TaNiCuAl in F-43m, on the lattice of TaIrCuAl by PBEsol+DMFT => largest persistent d-electron local moment in the paramagnet 0.042 Bohr magnetons, maximum short-time (τ = 0) d-shell moment 1.025 Bohr magnetons, quasiparticle mass renormalization 1.109
AuCd-type MoPt, -1% uniaxial strain along [001] by PBEsol+DMFT => largest persistent d-electron local moment in the paramagnet 0.103 Bohr magnetons, maximum short-time (τ = 0) d-shell moment 1.756 Bohr magnetons, quasiparticle mass renormalization 1.082
Nb2SnS6 in #164 by PBEsol+DMFT => largest persistent d-electron local moment in the paramagnet 0.194 Bohr magnetons, maximum short-time (τ = 0) d-shell moment 1.680 Bohr magnetons, quasiparticle mass renormalization 1.156
Hf2TiSb in #123 by PBEsol+DMFT => largest persistent d-electron local moment in the paramagnet 0.641 Bohr magnetons, maximum short-time (τ = 0) d-shell moment 1.731 Bohr magnetons, quasiparticle mass renormalization 1.396
ScPtCo2 in #123, at 10 GPa by PBEsol+DMFT => largest persistent d-electron local moment in the paramagnet 0.851 Bohr magnetons, maximum short-time (τ = 0) d-shell moment 1.595 Bohr magnetons, quasiparticle mass renormalization 2.395
NbWO4 in #113 by PBEsol+DMFT => largest persistent d-electron local moment in the paramagnet 0.116 Bohr magnetons, maximum short-time (τ = 0) d-shell moment 1.432 Bohr magnetons, quasiparticle mass renormalization 1.039
SnMn2S6 in #164 by PBEsol+DMFT => largest persistent d-electron local moment in the paramagnet 3.253 Bohr magnetons, maximum short-time (τ = 0) d-shell moment 3.474 Bohr magnetons
AlB2-type chromium diboride in #191, +1.5% biaxial strain in the (11-20) plane by PBEsol+DMFT => largest persistent d-electron local moment in the paramagnet 1.143 Bohr magnetons, maximum short-time (τ = 0) d-shell moment 2.195 Bohr magnetons, quasiparticle mass renormalization 2.807
LiTiPtIn in #216 by PBEsol+DMFT => largest persistent d-electron local moment in the paramagnet 0.000 Bohr magnetons, maximum short-time (τ = 0) d-shell moment 1.643 Bohr magnetons
LaNiCuSi2 in #119 by PBEsol+DMFT => largest persistent d-electron local moment in the paramagnet 0.060 Bohr magnetons, maximum short-time (τ = 0) d-shell moment 0.981 Bohr magnetons, quasiparticle mass renormalization 1.112
YMnSi in #129 by PBEsol+DMFT => largest persistent d-electron local moment in the paramagnet 2.288 Bohr magnetons, maximum short-time (τ = 0) d-shell moment 2.837 Bohr magnetons
TiGeO4 in #88 by PBEsol+DMFT => largest persistent d-electron local moment in the paramagnet 0.000 Bohr magnetons, maximum short-time (τ = 0) d-shell moment 1.155 Bohr magnetons
La2Co4Sb3As in #38 by PBEsol+DMFT => largest persistent d-electron local moment in the paramagnet 0.508 Bohr magnetons, maximum short-time (τ = 0) d-shell moment 1.422 Bohr magnetons, quasiparticle mass renormalization 1.862
ZrPdSn in P63mc by PBEsol+DMFT => largest persistent d-electron local moment in the paramagnet 0.022 Bohr magnetons, maximum short-time (τ = 0) d-shell moment 0.769 Bohr magnetons, quasiparticle mass renormalization 1.009
Rh7In in Fm-3m by PBEsol+DMFT => largest persistent d-electron local moment in the paramagnet 0.139 Bohr magnetons, maximum short-time (τ = 0) d-shell moment 1.355 Bohr magnetons, quasiparticle mass renormalization 1.227
manganese aluminum in #123, at 5 GPa by PBEsol+DMFT => largest persistent d-electron local moment in the paramagnet 1.860 Bohr magnetons, maximum short-time (τ = 0) d-shell moment 2.492 Bohr magnetons, quasiparticle mass renormalization 4.189
Hf2NbN2 in #166 by PBEsol+DMFT => largest persistent d-electron local moment in the paramagnet 0.069 Bohr magnetons, maximum short-time (τ = 0) d-shell moment 1.605 Bohr magnetons, quasiparticle mass renormalization 1.036
HfTiWC2 in #160 by PBEsol+DMFT => largest persistent d-electron local moment in the paramagnet 0.075 Bohr magnetons, maximum short-time (τ = 0) d-shell moment 1.513 Bohr magnetons, quasiparticle mass renormalization 1.029
TbMn2Si2 in #139 by PBEsol+DMFT (remark: not the ground state) => largest persistent d-electron local moment in the paramagnet 1.805 Bohr magnetons, maximum short-time (τ = 0) d-shell moment 2.532 Bohr magnetons
HP-LaPdSn, +4.5% uniaxial strain along [11-20], other dimensions held by PBEsol+DMFT => largest persistent d-electron local moment in the paramagnet 0.000 Bohr magnetons, maximum short-time (τ = 0) d-shell moment 0.736 Bohr magnetons, quasiparticle mass renormalization 1.006
Hf2Ta3NbN6 in #187 by PBEsol+DMFT => largest persistent d-electron local moment in the paramagnet 0.052 Bohr magnetons, maximum short-time (τ = 0) d-shell moment 1.574 Bohr magnetons, quasiparticle mass renormalization 1.005
Mn2CoZn in #99, -1.5% biaxial strain in the (100) plane by PBEsol+DMFT => largest persistent d-electron local moment in the paramagnet 3.458 Bohr magnetons, maximum short-time (τ = 0) d-shell moment 3.613 Bohr magnetons
MoCo2 in #63, at 5 GPa by PBEsol+DMFT => largest persistent d-electron local moment in the paramagnet 0.252 Bohr magnetons, maximum short-time (τ = 0) d-shell moment 1.756 Bohr magnetons, quasiparticle mass renormalization 1.474
Hf4RhAg in #123 by PBEsol+DMFT => largest persistent d-electron local moment in the paramagnet 0.076 Bohr magnetons, maximum short-time (τ = 0) d-shell moment 1.222 Bohr magnetons, quasiparticle mass renormalization 1.032